First-principles data

Crystal  Case  Theory  Remark  ¹⁷O quadrupole coupling C_Q (eQV_zz/h) [MHz]
amorphous phase of InGaZnO₄ (270 K/ps quench)  O atom (bonded to 1 In, 2 Ga and 1 Zn; 3.37 Å from the defect) at an O vacancy (charge +2; the missing O was bonded to 1 Ga and 2 Zn; nearest metals Ga at 2.0 Å, Ga at 3.0 Å, Zn at 3.0 Å, Zn at 3.0 Å and Ga at 3.1 Å)  LAK on r2SCAN geometries  such values missed their lab check; a learned potential made the glass; includes a lasting rearrangement of the glass  -1.20